DFT results

formula & space group & system & method & result \\
\hline
delafossite CuCrO$_2$ & - & - & r²SCAN+U, quasi-harmonic to first order & thermal expansion along c at 300 K by r2SCAN+U 1.1 10⁻⁶/K \\
Ta$_2$SiC & P6$_3$/mmc & dilute limit of Hf doping & r²SCAN & heat of solution of Hf -1.45 eV; heat of solution of Hf at saturation 0.43 eV; change of volume by one atom of Hf 2.7 Å³ \\
LaAsSe$_4$ & P$\bar{1}$ & - & rev-vdW-DF2 & net magnetic moment 0.00 μB per atom \\
Y$_2$MgGe$_2$ (yttrium magnesium germanide) & P4/mbm & (100) face & GGA-PBEsol & work function 3.86 eV \\
Pr3BiO4Br4 & P4mm & (103) surface & r²SCAN & surface energy 0.52 J/m² \\
Ni5O6 & C2/m & neutral O vacancy & r²SCAN+U & change of the net moment by a vacancy -1.03 μB \\
AcIr2Ga4 & Pnma & (101) surface & r²SCAN & surface energy 1.13 J/m² \\
ZnAl$_2$Se$_4$ (zinc aluminum selenide) & Fd$\bar{3}$m & - & r²SCAN+rVV10 & shear modulus 39 GPa; Young's modulus 101 GPa \\
α-GeTe & R3m & - & r²SCAN+D4 & exfoliation energy 21.7 meV/Å²; exfoliation energy without the dispersion term 11.1 meV/Å² \\
Sr-Ag-Au compound SrAg$_2$Au & I4/mmm & - & r²SCAN & density 9.43 g/cm³; energy above competing phases 194 meV/atom; cohesive energy 2.98 eV/atom; states at Fermi level 0.36 per eV per atom \\
Hf$_2$Mo$_2$C$_3$ (hafnium molybdenum carbide) & C2/m & - & r²SCAN & formation energy -0.63 eV per atom \\
Ce$_4$Te$_3$S$_4$ & C2 & - & r²SCAN+rVV10 & volume 26.6 Å³ per atom \\